Zn₃CaSeTe₃ (R3m) (-0.8% biaxial strain in the (0001) plane) was studied in HSEsol, where its calculated Eg^dir equals 2.115 eV.

Within HISS, TiGeO₄ (I4̄m2) (-3.6% biaxial strain in the (110) plane, other dimensions held) is found to have a calculated Eg^dir of 5.344 eV, a total energy per atom referenced to zero strain of 46.02 meV/atom and a direction-averaged in-plane stress σip (positive for tension) of -20.50 GPa.